compound & theory & Mo-Br distance in the transition state (breaking bond) [Å] & magnitude of the transition state's imaginary frequency (rigid slab) [cm-1] & net Bader charge on the adsorbate in the transition state [e] & zero-point correction to the forward barrier [eV] \\
\hline
MoBr₂* → MoBr* + Br* on the Mo/Si-terminated (110) surface of tetragonal MoSi₂ & rev-vdW-DF2 & 3.48 & 46 & -0.78 & -0.02 \\